Computed values

beta-Si$_3$N$_4$ (P6$_3$/m, no. 176), osmium substitutional on silicon, net magnetization 1 μB (q = -1), 0 μB (q = -2), metastable geometry for q = -1 by r2SCAN (remark: one charge is never the lowest (negative U); the spin is unsure; such barriers missed their lab check, and real ones can be far lower) => ΔE$_b$ for h⁺ capture (Marcus), initial charge state -2 0.22 eV
the reaction AlBrCl* → AlCl* + Br* on Al-terminated γ-TiAl(110) by rev-vdW-DF2 (remark: this method missed its lab check) => E$_{TS}$ − E$_{IS}$, with the adsorbed reactant as initial state 0.28 eV